crystal, symmetry, system, method, remark, result
Ga3InAs2Sb2, P3m1, "(11-20) slab, slab thickness = 6.4 Å", DFT-PBE, -, electron affinity (EA) 4.5 eV
L12 AuCu3, -, "(111) slab, slab thickness = 11.0 Å", DFT-r2SCAN, doubtful, density of states N(E) averaged over approximately E_F ± 0.2 eV 0.369 states/eV per atom